orthorhombic Ti4CN3 in No. 47, +4.5% (001) biaxial strain / PBE / density of states within about 0.2 eV of the Fermi energy 0.388 states/eV per atom
rhombohedral ReIrCu2N6 (rhenium iridium copper nitride) in No. 148, external pressure of 16 GPa / optB88-vdW / density of states within about 0.2 eV of the Fermi energy 0.560 states/eV per atom
PtFe5 in Cmmm / PBE / density of states within about 0.2 eV of the Fermi energy 0.613 states/eV per atom / electron spin polarization in an energy window around EF -48.10 % / largest local magnetic moment (spin contribution) 2.813 Bohr magnetons
hexagonal Mn-Hg-Pb compound Mn4HgPb in No. 187, +1.2% (10-10) biaxial strain / WC / density of states within about 0.2 eV of the Fermi energy 0.899 states/eV per atom / electron spin polarization in an energy window around EF 15.91 % / largest local magnetic moment (spin contribution) 3.435 Bohr magnetons